{"formula": "Ge2 Sc2 Te5", "sg": "P-3m1", "case": "biaxially strained by +2.4% in the (0001) plane, cell otherwise fixed", "xc": "GLLB-SC", "theoretical lowest direct band-gap energy E_dir [eV]": 1.306}
{"formula": "I1 Mo1 P1", "sg": "P-6m2", "xc": "LDA", "N(E) within ~0.2 eV of E_F [states/eV per atom]": 0.889, "DOS spin polarization near E_F [%]": 51.50, "largest single-site spin moment (m_max) [μB]": 1.543}
{"formula": "Ge1 O4 Ti1", "sg": "P-4m2", "case": "under 4 GPa pressure", "xc": "rigid-ion Morse (force field)", "volume [Å³/atom]": 10.7}
{"formula": "CdSnO2", "sg": "P4/nmm", "xc": "rVV10", "m_h* (harmonic average over directions) [m_e]": 0.871}
{"formula": "T2-V5B2Si", "case": "(001) plane strained biaxially by +1%", "xc": "r2SCAN", "lattice parameter a [Å]": 5.815, "unit-cell parameter c [Å]": 10.65, "ρ [g/cm^3]": 5.614, "mean NN distance [Å]": 2.190, "shortest V–X distance (X in the first shell) [Å]": 2.233, "longest V bond length in the first coordination shell [Å]": 2.662, "experiment": "unstrained V5B2Si (T2, I4/mcm): a = 5.81, c = 10.79 Å (X-ray powder diffraction)"}
{"formula": "Ni1 Pd2 Pt1 Si4", "sg": "Pm", "case": "+2.25% uniaxial deformation along [010]", "xc": "LAK", "N(E) within ~0.2 eV of E_F [states/eV per atom]": 0.260}
{"formula": "N2 P1 V6", "sg": "P-31c", "xc": "LDA", "ΔE_f [eV atom⁻¹]": -0.87}
{"formula": "O5 Sn1 W1", "sg": "I4mm", "xc": "PBEsol", "remark": "without LO-TO splitting", "top zone-centre optical mode [cm^-1]": 1015}